Simulation summary

compound & system & method & remark & standard free energy change ΔG° at 25 °C [kJ/mol] \\
\hline
aqueous conversion of [Ge(C6H4O2)(OH)2(H2O)] (trigonal bipyramidal, singlet, ligand bound by 2 phenolic O) to [Ge(C6H5O2)(OH)3] (tetrahedral, singlet, ligand bound by 1 phenolic O, protonated at phenolic O) & balanced by liquid water; ligand, in any protonation state: catecholate & LC-ωPBE-D3(BJ)/SMD//B3LYP-D4 with no outer waters & not checked against measurements & 5.7 \\
aqueous conversion of [Ru(C6H5O3)(H2O)4]²⁺ (octahedral, doublet, ligand bound by 1 carbonyl O and 1 phenolic O) to [Ru(C6H6O3)(OH)(H2O)4]²⁺ (octahedral, doublet, ligand bound by 1 phenolic O, protonated at carbonyl O) & balanced by liquid water; ligand, in any protonation state: maltolate & PBE0-D3(BJ)/SMD//B3LYP-D4 with no outer waters & not checked against measurements & 31.8 \\
aqueous conversion of [Co(HO2)2(H2O)3] (trigonal bipyramidal, quartet, ligand bound by 2 O, protonated at O ×2) to [Co(HO2)2(H2O)2] (tetrahedral, quartet, ligand bound by 2 O, protonated at O ×2) & balanced by liquid water; ligand, in any protonation state: peroxide & PBE0-D3(BJ)/SMD//B3LYP-D4 with no outer waters & not checked against measurements & 8.8 \\
the aqueous conversion of [Cu(H2O)4]⁺ (tetrahedral, singlet) to [Cu(H2O)3]⁺ (T-shaped, singlet) & balanced by liquid water & r²SCAN-D4/SMD//B3LYP-D4 with no outer waters & not checked against measurements & -4.4 \\
aqueous conversion of [TiF2(OH)3(H2O)]⁻ (distorted octahedral, singlet) to [TiF2(OH)3]⁻ (trigonal bipyramidal, singlet) & any H2O consumed or released counted as liquid water & PBE0-D3(BJ)/SMD//B3LYP-D4 with no outer waters & not checked against measurements & -19.3 \\
aqueous conversion of [Hf(H2PO2)(OH)3(H2O)2] (distorted octahedral, singlet, ligand bound by 1 O) to [Hf(H2PO2)(OH)3(H2O)] (trigonal bipyramidal, singlet, ligand bound by 1 O) & balanced by liquid water; ligand, in any protonation state: hypophosphite & LC-ωPBE-D3(BJ)/SMD//B3LYP-D4 with no outer waters & not checked against measurements & 18.0 \\
the aqueous conversion of [Ti(C3H2O4)(OH)3(H2O)]⁻ (distorted octahedral, singlet, ligand bound by 2 carboxyl O) to [TiO(C3H2O4)(OH)(H2O)]⁻ (square pyramidal, singlet, ligand bound by 2 carboxyl O) & balanced by liquid water; ligand, in any protonation state: malonate & LC-ωPBE-D3(BJ)/SMD//B3LYP-D4 with no outer waters & not checked against measurements & -5.5 \\
aqueous conversion of [Al(HO2)(OH)(H2O)4]⁺ (octahedral, singlet, ligand bound by 1 O, protonated at O) to [Al(HO2)(OH)(H2O)3]⁺ (trigonal bipyramidal, singlet, ligand bound by 1 O, protonated at O) & balanced by liquid water; ligand, in any protonation state: peroxide & LC-ωPBE-D3(BJ)/SMD//B3LYP-D4 with no outer waters & not checked against measurements & 2.2 \\
the aqueous conversion of [AlF2(OH)(H2O)3] (octahedral, singlet) to [AlF2(OH)(H2O)2] (trigonal bipyramidal, singlet) & balanced by liquid water & ωB97M-V/SMD//B3LYP-D4 with no outer waters & not checked against measurements & -9.5 \\
the aqueous conversion of [Ce(C2H4NO2)(H2O)7]²⁺ (tricapped trigonal prismatic, doublet, ligand bound by 2 carboxyl O) to [Ce(C2H4NO2)(H2O)6]²⁺ (dodecahedral, doublet, ligand bound by 1 amine N and 1 carboxyl O) & balanced by liquid water; ligand, in any protonation state: glycinate & PBE0-D3(BJ)/SMD//B3LYP-D4 with no outer waters & not checked against measurements & -13.2 \\
aqueous conversion of [Cu(C2H7NO)(H2O)4]²⁺ (octahedral, doublet, ligand bound by 1 alcohol OH and 1 amine N, protonated at coordinated alcohol O) to [Cu(C2H7NO)(H2O)5]²⁺ (octahedral, doublet, ligand bound by 1 amine N, protonated at alcohol O) & balanced by liquid water; ligand, in any protonation state: ethanolamine & LC-ωPBE-D3(BJ)/SMD//B3LYP-D4 with no outer waters & not checked against measurements & 25.6 \\
aqueous conversion of [NiCl2(OH)(H2O)3]⁻ (octahedral, triplet) to [NiCl2(OH)(H2O)2]⁻ (square pyramidal, triplet) & any H2O consumed or released counted as liquid water & r²SCAN-D4/SMD//B3LYP-D4 with no outer waters & not checked against measurements & 6.7 \\
aqueous conversion of [Ca(OH)(H2O)6]⁺ (capped trigonal prismatic, singlet) to [Ca(OH)(H2O)4]⁺ (trigonal bipyramidal, singlet) & any H2O consumed or released counted as liquid water & PBE0-D3(BJ)/SMD//B3LYP-D4 with no outer waters & not checked against measurements & 11.9 \\
the aqueous conversion of [Zn(NH2OH)(H2O)5]²⁺ (octahedral, singlet, ligand bound by 1 amine N, protonated at O on N) to [Zn(NH2OH)(H2O)4]²⁺ (trigonal bipyramidal, singlet, ligand bound by 1 amine N, protonated at O on N) & balanced by liquid water; ligand, in any protonation state: hydroxylamine & LC-ωPBE-D3(BJ)/SMD//B3LYP-D4 with no outer waters & not checked against measurements; a structure keeps a stray imaginary mode & 2.2 \\
aqueous conversion of [Zn(P2O7)(H2O)4]²⁻ (octahedral, singlet, ligand bound by 2 phosphoryl O) to [Zn(P2O7)(H2O)3]²⁻ (trigonal bipyramidal, singlet, ligand bound by 2 phosphoryl O) & balanced by liquid water; ligand, in any protonation state: pyrophosphate & LC-ωPBE-D3(BJ)/SMD//B3LYP-D4 with no outer waters & not checked against measurements & -1.4 \\
aqueous conversion of [Hg(SO4)(H2O)5] (octahedral, singlet, ligand bound by 1 sulfuryl O) to [Hg(SO4)(H2O)3] (seesaw, singlet, ligand bound by 1 sulfuryl O) & balanced by liquid water; ligand, in any protonation state: sulfate & LC-ωPBE-D3(BJ)/SMD//B3LYP-D4 with no outer waters & not checked against measurements & -0.5 \\
aqueous conversion of [Mn(NO3)(OH)(H2O)4] (octahedral, sextet, ligand bound by 1 O) to [Mn(NO3)(OH)(H2O)2] (trigonal bipyramidal, sextet, ligand bound by 2 O) & balanced by liquid water; ligand, in any protonation state: nitrate & ωB97M-V/SMD//B3LYP-D4 with no outer waters & not checked against measurements & 2.0 \\
aqueous conversion of [MoO(OH)2(H2O)3]⁺ (distorted octahedral, doublet) to [MoO(OH)2(H2O)2]⁺ (square pyramidal, doublet) & any H2O consumed or released counted as liquid water & LC-ωPBE-D3(BJ)/SMD//B3LYP-D4 with no outer waters & not checked against measurements & 7.2 \\
aqueous conversion of [Fe(NH2OH)(H2O)5]²⁺ (octahedral, quintet, ligand bound by 1 O on N, protonated at amine N) to [Fe(NH2OH)(H2O)4]²⁺ (trigonal bipyramidal, quintet, ligand bound by 1 O on N, protonated at amine N) & balanced by liquid water; ligand, in any protonation state: hydroxylamine & r²SCAN-D4/SMD//B3LYP-D4 with no outer waters & not checked against measurements & 11.8 \\
the aqueous conversion of [Ru(C2H7NO)(H2O)4]²⁺ (octahedral, singlet, ligand bound by 1 alcohol OH and 1 amine N, protonated at coordinated alcohol O) to [Ru(C2H7NO)(H2O)5]²⁺ (octahedral, singlet, ligand bound by 1 amine N, protonated at alcohol O) & balanced by liquid water; ligand, in any protonation state: ethanolamine & PBE0-D3(BJ)/SMD//B3LYP-D4 with no outer waters & not checked against measurements & 17.0 \\
aqueous conversion of [Cd(NO3)(OH)(H2O)4] (distorted octahedral, singlet, ligand bound by 1 O) to [Cd(NO3)(OH)(H2O)2] (trigonal bipyramidal, singlet, ligand bound by 2 O) & balanced by liquid water; ligand, in any protonation state: nitrate & PBE0-D3(BJ)/SMD//B3LYP-D4 with no outer waters & not checked against measurements & -15.0 \\
aqueous conversion of [Ni(C7H5N2)(H2O)5]⁺ (octahedral, triplet, ligand bound by 1 ring N) to [Ni(C7H6N2)(OH)(H2O)3]⁺ (square pyramidal, triplet, ligand bound by 1 ring N, protonated at ring N) & balanced by liquid water; ligand, in any protonation state: benzimidazole & LC-ωPBE-D3(BJ)/SMD//B3LYP-D4 with no outer waters & not checked against measurements & 3.7 \\
aqueous conversion of [Mn(C2H4O7P2)(H2O)4]²⁻ (octahedral, sextet, ligand bound by 2 phosphoryl O, protonated at alcohol O) to [Mn(C2H5O7P2)(OH)(H2O)2]²⁻ (trigonal bipyramidal, sextet, ligand bound by 2 phosphoryl O, protonated at alcohol O and phosphoryl O) & balanced by liquid water; ligand, in any protonation state: 1-hydroxyethane-1,1-diphosphonate & PBE0-D3(BJ)/SMD//B3LYP-D4 with no outer waters & not checked against measurements & 6.0 \\
aqueous conversion of [Zn(C3H4N2)2(H2O)4]²⁺ (octahedral, singlet, ligand bound by 2 ring N, protonated at ring N ×2) to [Zn(C3H4N2)2(H2O)2]²⁺ (tetrahedral, singlet, ligand bound by 2 ring N, protonated at ring N ×2) & balanced by liquid water; ligand, in any protonation state: pyrazole & PBE0-D3(BJ)/SMD//B3LYP-D4 with no outer waters & not checked against measurements & 1.1 \\
aqueous conversion of [Ga(C3H5NO2S)(H2O)3]⁺ (octahedral, singlet, ligand bound by 1 amine N, 1 carboxyl O and 1 thiol S) to [Ga(C3H6NO2S)(OH)(H2O)2]⁺ (trigonal bipyramidal, singlet, ligand bound by 1 carboxyl O and 1 thiol S, protonated at amine N) & balanced by liquid water; ligand, in any protonation state: L-cysteinate & LC-ωPBE-D3(BJ)/SMD//B3LYP-D4 with no outer waters & not checked against measurements & 8.4 \\
the aqueous conversion of [CrF2(H2O)3] (square pyramidal, quintet) to [CrF2(H2O)2] (square planar, quintet) & balanced by liquid water & LC-ωPBE-D3(BJ)/SMD//B3LYP-D4 with no outer waters & not checked against measurements & -5.3 \\
aqueous conversion of [Bi(C6H5N3)(OH)(H2O)6]²⁺ (distorted dodecahedral, singlet, ligand bound by 1 ring N, protonated at ring N) to [Bi(C6H5N3)(OH)(H2O)4]²⁺ (pentagonal pyramidal, singlet, ligand bound by 1 ring N, protonated at ring N) & balanced by liquid water; ligand, in any protonation state: benzotriazole & LC-ωPBE-D3(BJ)/SMD//B3LYP-D4 with no outer waters & not checked against measurements & -27.8 \\
aqueous conversion of C6H8O7 (singlet, protonated at alcohol O and carboxyl O ×3) to C6H8O7 (singlet, closed by a hydrogen bond from an acidic OH to another of its oxygens, protonated at alcohol O and carboxyl O ×3) & ligand, in any protonation state: citrate & ωB97M-V/SMD//B3LYP-D4 with no outer waters & not checked against measurements & 4.2 \\
aqueous conversion of [Hf(OH)5(H2O)]⁻ (octahedral, singlet) to [Hf(OH)5(H2O)2]⁻ (pentagonal bipyramidal, singlet) & any H2O consumed or released counted as liquid water & PBE0-D3(BJ)/SMD//B3LYP-D4 with no outer waters & not checked against measurements & 36.3 \\
aqueous conversion of [RuO(HO2)2(O2)(H2O)] (trigonal bipyramidal, triplet, ligand bound by 3 O, protonated at O ×2) to [RuO(HO2)2(O2)(H2O)2] (octahedral, triplet, ligand bound by 3 O, protonated at O ×2) & balanced by liquid water; ligand, in any protonation state: peroxide & ωB97M-V/SMD//B3LYP-D4 with 12 explicit outer waters and a learned potential's vibrations & not checked against measurements; unsure by about 10 kJ/mol; a ligand is largely a radical, so the oxidation state is only formal; a structure keeps a stray imaginary mode & 61.0 \\
aqueous conversion of [Sn(C2H3O2)(OH)3(H2O)2] (distorted octahedral, singlet, ligand bound by 1 carboxyl O) to [Sn(C2H3O2)(OH)3(H2O)] (octahedral, singlet, ligand bound by 2 carboxyl O) & balanced by liquid water; ligand, in any protonation state: acetate & PBE0-D3(BJ)/SMD//B3LYP-D4 with no outer waters & not checked against measurements & -9.8 \\
aqueous conversion of [MoO2(C2H2O3)(OH)(H2O)]⁻ (distorted octahedral, singlet, ligand bound by 1 alcohol O and 1 carboxyl O) to [MoO3(C2H3O3)(H2O)]⁻ (octahedral, singlet, ligand bound by 1 alcohol OH and 1 carboxyl O, protonated at coordinated alcohol O) & balanced by liquid water; ligand, in any protonation state: glycolate & ωB97M-V/SMD//B3LYP-D4 with no outer waters & not checked against measurements & 23.7 \\